Si-I, (001) slab, H-terminated 9.6 Å slab
functional: LAK
ionization energy: 5.4 eV

YSc2In3N6 (space group No. 12), (100) slab, 13.9 Å thick layer
functional: DFT-r2SCAN
ionization energy: 4.4 eV

ZrSnS2Se2 (space group No. 6), 2D form, N = 2 layers
functional: DFT-r2SCAN
remark: doubtful
ionization energy: 6.4 eV

zinc-blende SnC (space group F-43m), (110) surface, 5.3 Å film, hydrogen-capped
functional: DFT-PBEsol
ionization energy: 4.7 eV